Computed values

Q: What does HSE06+D3 give for Mg2In2SeS4 (P-3m1)?
A: The calculated least direct gap is 1.50 eV, the calculated band gap with spin-orbit coupling is 1.37 eV, the density is 4.06 g/cm³ and the energy above competing phases is 55 meV/atom.

Task: estimate the HSE06 result for Sr3Sc4O9 (R3).
Answer: calculated least direct gap 5.17 eV, calculated band gap with spin-orbit coupling 5.13 eV, density 4.46 g/cm³ and energy above competing phases 37 meV/atom